Compound  Space group  System  Theory  Remark  Result
HfZrSe2Te2  -  sheet, +1.2% biaxial strain in its plane  LDA  doubtful  DOS within ~0.2 eV of EF 0.191 states/eV per atom
InBi  P4/nmm  -  vdW-DF-cx  -  DOS within ~0.2 eV of EF 0.260 states/eV per atom; average Fermi velocity 6.758 10⁵ m/s
TiNb₂CN₂  Imm2  uniaxial [001] strain of +2.25%, laterally clamped  GGA-PBEsol  -  DOS within ~0.2 eV of EF 0.351 states/eV per atom; strain energy per atom 7.785 meV per atom; uniaxial tensile stress (negative in compression) 10.58 GPa
ordered In₀.₅Ga₀.₅SbN₂  R3m  -  GGA-PBE  -  DOS within ~0.2 eV of EF 0.177 states/eV per atom
CuZnSe2  Pmc21  on the lattice of CuZnS2  AM05  -  DOS within ~0.2 eV of EF 0.511 states/eV per atom
NiCuSe₂S₂  P2/m  -  GGA-PBE  -  DOS within ~0.2 eV of EF 0.549 states/eV per atom
MnFe3  P2/m  -  GGA-PBEsol  -  DOS within ~0.2 eV of EF 1.081 states/eV per atom; average Fermi velocity 2.655 10⁵ m/s; DOS spin polarization near EF 41.88 %; maximum local spin moment 2.088 μB
Nb₃RuCN₂  I4mm  under an applied pressure of 2 GPa  GGA-PBE  -  DOS within ~0.2 eV of EF 0.589 states/eV per atom
ordered Sn₀.₂Ge₀.₄Si₀.₄  R3m  -  WC  -  DOS within ~0.2 eV of EF 0.165 states/eV per atom
L21 AuAgZn₂  -  -  GGA-PBEsol  -  DOS within ~0.2 eV of EF 0.235 states/eV per atom; average Fermi velocity 14.30 10⁵ m/s; isotropic shear modulus μ (Hill approximation) 26.31 GPa; Hill Young's modulus EH 73.95 GPa; C11 137.6 GPa; C12 126.9 GPa
TiMoH  Cm  -  GGA-PBEsol  -  DOS within ~0.2 eV of EF 0.730 states/eV per atom; average Fermi velocity 3.568 10⁵ m/s
RuCuGa₄  Pmmm  -  revPBE  -  DOS within ~0.2 eV of EF 0.351 states/eV per atom